{"compound": "stannite-type SnZnAg2S4", "method": "r2SCAN+rVV10", "bulk modulus [GPa]": 65}